Calculated properties

Formula; System; Functional; d(Si–I) for the bond broken by the reaction [Å]; Mayer bond order for the silicon–iodine bond that undergoes cleavage in the reaction; d(H–N) for the bond broken by the reaction [Å]; Mayer bond order for the hydrogen–nitrogen bond that undergoes cleavage in the reaction; Distance between the Si and N atoms that become bonded in the reaction [Å]; Si–N Mayer BO (bond made in the reaction)
intermediate in the gas-phase protonolysis reaction SiH₂INH₂ + NH₃ → SiH₂(NH₂)₂ + HI; singlet, whose only reacting bonds are the old H-N and the new Si-N; ωB97X-D3(BJ); 3.46; 0.15; 1.07; 0.79; 1.87; 0.78